First-principles data

One impact of a neutral 25 eV Ar atom on clean W(110) surface (incident along the normal, aimed at a point 0.1 Å from the middle of the widest gap between the top atoms, on a line that passes 1.57 Å from W at the top and 1.73 Å from W at the top, slab at 0 K, depths below the host's highest atom, negative above it) was studied in r2SCAN molecular dynamics (remark: one trajectory, not a mean), where its E_k(slab) after 1.2 fs equals 0.00 eV, its E_k(slab) after 7.1 fs equals 0.00 eV, its E_k(slab) after 13 fs equals 0.00 eV, its E_k(slab) after 19.1 fs equals 0.01 eV, its E_k(slab) after 25.4 fs equals 0.05 eV and its E_k(slab) after 33 fs equals 0.87 eV.

One impact of a neutral 6.8 eV Xe atom on bare Pt(111) (incident at 30° from the normal, on a line that passes 0.53 Å from Pt at the top and 0.58 Å from Pt 2.3 Å below the top, slab at 0 K, depths below the host's highest atom, negative above it) was studied in r2SCAN molecular dynamics (remark: one trajectory, not a mean), where its E_k(slab) after 1.3 fs equals 0.00 eV, its E_k(slab) after 24 fs equals 0.00 eV, its E_k(slab) after 44.4 fs equals 0.00 eV, its E_k(slab) after 65 fs equals 0.00 eV, its E_k(slab) after 86.6 fs equals 0.07 eV and its E_k(slab) after 107.6 fs equals 1.48 eV.